1. ZnInGaO4 (R3m), Rh on Zn's site, in the growth that favours it most: r2SCAN with HSE06 band edges (remark: further charges may be stable) formation energy with Fermi level in mid gap 0.88 eV
2. double perovskite InNbO6Sr2 (P21/c), Li_Sr center, at the allowed chemical potentials that minimize its formation energy: r2SCAN with HSE06 band edges formation energy with Fermi level in mid gap 0.63 eV
3. monoclinic BaS4SiSr(010) (P21/m), terminated by half a layer of S over BaSrSiS2, from the bulk band edges: HSE electron affinity 2.6 eV
4. zincblende BN, Si hopping between interstitial positions, net charge 0: RPA+ on HSE06's orbitals (remark: At the highest saddle the closed shell isn't the lowest electronic state; r2SCAN's value in the smaller cell, where this and the later corrections are taken, differs from the larger cell's by 0.22 eV; this method missed its lab check) migration barrier (in all three dimensions) 6.01 eV
5. triclinic Ge4SSe3 (P-1), Se_Ge center, 2i site at (0.24, 0.62, 0.62), under the growth conditions most favorable for the defect: r2SCAN+rVV10 with HSE06 band edges (remark: further charges may be stable) formation energy with Fermi level in mid gap 1.91 eV
6. Co2FeAl (P4/mmm), (110) surface, ending in Co2FeAl over Co2FeAl: r²SCAN moment within spheres of topmost atoms (Co) 1.56 μB, moment within spheres of topmost atoms (Fe) 3.06 μB
7. orthorhombic Ba2Cu3O7Y(010), terminated by Ba2YO3 over Cu3O4: r²SCAN work function 2.3 eV; vs measured: Ba2Cu3O7Y (Pmmm): work function 6.1 eV (approximate)
8. La2AuP2O (C2/m), neutral Au vacancy, Au-rich: r²SCAN formation energy 0.8 eV
9. Y6ZrO12 (R-3), (10-11) surface, ending in O over O and Y: r²SCAN outer atoms move out from slab middle (O) 0.02 Å
10. double perovskite Ba2O6SbY, N_O center: HSE transition level above valence band (+1/0) 1.24 eV, transition level below conduction band (+1/0) 4.48 eV, transition level above valence band (0/-1) 2.17 eV, transition level below conduction band (0/-1) 3.55 eV
11. Ag2Cr2O7 (P-1), (10-1) surface, ending in O (out of CrO) over O, O, Cr (out of CrO) and CrO, from the bulk band edges: r²SCAN electron affinity 6.0 eV
12. triclinic MgO7S2 (P-1), Vac_O^× center, O-rich chemical potentials, position 2i, (x, y, z) = (0.16, 0.32, 0.6): r²SCAN unrelaxed formation energy 3.06 eV, change of net moment 0.0 μB
13. antifluorite Na2Se, vanadium at the Na position: HSE transition level above valence band (+2/+1) 0.95 eV, transition level below conduction band (+2/+1) 2.09 eV, transition level above valence band (+1/0) 2.93 eV, transition level below conduction band (+1/0) 0.11 eV
14. (FexRh1−x)2MnAl (x = 0.75) (I4mm), random mixed crystal: r²SCAN formation energy -0.2 eV per atom
15. K3AlP2 (P-1), Sm on K's site, site 2i at 0.16 0.08 0.81, in the growth that favours it most: r2SCAN+rVV10 with HSE06 band edges formation energy with Fermi level at valence band top (charge +2) -0.26 eV
16. monoclinic S3Ti8(20-1) (C2/m), terminated by S over TiS: r²SCAN work function 4.1 eV
17. AsGa, Be_Ga center: DD-RSH-CAM transition level above valence band (0/-1) 0.03 eV, transition level below conduction band (0/-1) 1.50 eV; vs measured: AsGa (F-43m): defect level above the valence band 29 meV (for Be, shallow acceptor); AsGa (zincblende, F-43m): defect level above the valence band 0.028 eV (for Be, acceptor)
18. Ti2.5V2.5Se4 (I4/m), random mixed crystal: r²SCAN mean sizes of spin moments in atomic spheres (Ti) 0.67 μB, mean sizes of spin moments in atomic spheres (V) 1.68 μB
19. monoclinic Fe2Na4O5(001) (P21/c), terminated by 2 Na over 2 O: r2SCAN+U empty surface states below conduction bottom 0.13 eV, tensile surface stress averaged over directions 0.7 N/m
20. cubic GeO3Sr (Pm-3m), Vac_O center, at the allowed chemical potentials that minimize its formation energy: r2SCAN with HSE06 band edges (remark: further charges may be stable; The perfect crystal gains by a distortion that a defect or a carrier set off in another calculation, so it is probably unstable at 0 K, and these numbers are for the undistorted form) formation energy with Fermi level at valence band top (charge +2) -3.36 eV, formation energy with Fermi level at valence band top (charge +1) -1.38 eV, formation energy with Fermi level at valence band top (charge 0) 0.63 eV
21. tetragonal Cl4Na2Pd(101) (P4/ncc), terminated by Cl over Cl: r²SCAN surface energy 0.2 J/m²
22. tetragonal FeGa5U(001) (P4/mmm), terminated by half a layer of Fe over 2 Ga: r²SCAN tensile surface stress averaged over directions 0.2 N/m
23. 4H-CSi, C_i-F_i associate: HSE (remark: shallow levels aren't counted) lowest stable charge -3 e
24. triclinic B4O11Sc2Sr2(102) (P-1), terminated by O over O and 2 O: r²SCAN surface energy 0.7 J/m²
25. tetragonal Li4O5U(001) (I4/m), terminated by Li4O5U over Li4O5U, from the bulk band edges: HSE electron affinity 1.8 eV
26. ScAlN2 (Pmc21), Al on N's site, site 2a at 0 0.18 0.56: r2SCAN with HSE06 band edges (remark: further charges may be stable) unpaired electrons (charge +4) 0.00, unpaired electrons (charge +3) 1, unpaired electrons (charge +2) 0.00, unpaired electrons (charge 0) 0.00, unpaired electrons (charge -1) 1, unpaired electrons (charge -2) 0.00
27. orthorhombic AuBiTe2 (Pnma): r2SCAN+rVV10 energy above hull 128 meV/atom, cohesive energy 2.90 eV/atom, density 8.43 g/cm³, formation energy with spin-orbit coupling -0.013 eV/atom
28. garnet-type Ca3O12Te2Zn3, Vac_O^× center, under oxygen-rich conditions: r²SCAN formation energy 3.6 eV
29. Ba2PdAs2 (C2/m), (001) surface, ending in Ba over As and Pd: r2SCAN+rVV10 tensile surface stress averaged over directions 0.5 N/m
30. trigonal F6HfRb2(0001) (P-3m1), terminated by Rb over 3 F, from the bulk band edges: r²SCAN electron affinity 0.3 eV
31. hexagonal Al2BaO4 (P63), Ti_Al center, on the 6c site with fractional coordinates (0.15, 0.33, 0.7): HSE transition level above valence band (+1/0) 4.73 eV, transition level below conduction band (+1/0) 1.07 eV
32. monoclinic Ga2La4O9 (P21/c), one gallium and one lanthanum atom with their lattice sites swapped, charge: 0: r²SCAN energy to exchange two nearby atoms 3.15 eV